{"formula": "InGaSbP", "sg": "I2_12_12_1, No. 24", "xc": "PET-MAD-S 1.6 (machine-learned potential)", "mixing enthalpy with respect to P-4m2 InGaSb2 and P-4m2 InGaP2 [meV/atom]": 37.55}
{"formula": "In2Ga2Sb3P", "sg": "Fmm2, No. 42", "xc": "DFT (PBE)", "remark": "doubtful: it includes the strain energy of another functional's geometry", "mixing enthalpy with respect to P-4m2 InGaSb2 and P-4m2 InGaP2 [meV/atom]": 24.05}